DFT (r2SCAN) predicts that α-Ga2O3:Ta (R-3c) with Ta_Ga on 3.12% of Ga sites, 1.3×10²¹ cm⁻³ (periodic array of neutral dopants, at the undoped r2SCAN lattice, a competing form, site symmetry 3) (remark: not checked against measurements) has a total-energy difference relative to the preferred form with 1 site symmetry of 0.15 eV, an average Ta nearest-neighbor distance of 2.054 Å, a length of the shortest bond to tantalum of 2.009 Å, a longest bond length around Ta of 2.100 Å, an off-site displacement of the tantalum atom of 0.03 Å and a magnetic moment per dopant atom of 1.26 Bohr magnetons.